monoclinic HfO2 in P2_1/c, pair made of a Ti-on-Hf substitution and Li in an interstitial position (Ti_Hf–Li_i), charge +1, atom: O with 1 Ti at 1.95 Å, 1 Li at 2.10 Å and 2 Hf at 2.15 to 2.21 Å, 2.0 Å from the defect
functional: r²SCAN ΔSCF
remark: such values missed their lab check
O 1s core-level shift relative to the same site in the perfect crystal: 0.29 eV
O 1s BE shift referenced to the mean over O sites in the pristine host: 0.05 eV
initial-state contribution to the O 1s core-level shift relative to the same site in the perfect crystal: 0.58 eV
core-hole screening component of the oxygen 1s XPS chemical shift vs. the same crystallographic site in the defect-free crystal: -0.29 eV

a-InGaZnO (In:Ga:Zn = 1:3:6), O atom (of a hydroxyl; neighbours Zn at 1.96 Å (which has 4 O), In at 2.03 Å (4 O); H at 0.993 Å; 0.99 Å from the defect) at interstitial H (charge +1; as a hydroxyl; nearest metals Zn at 2.5 Å, Ga at 2.7 Å, In at 2.8 Å, Zn at 3.0 Å and Zn at 3.1 Å)
functional: HSE06 ΔSCF on r²SCAN geometries
remark: a learned potential made the glass; without the cell's charged background, about 0.2 eV higher per unit of positive charge
O 1s binding energy relative to the average for oxygen in the defect-free film: 0.92 eV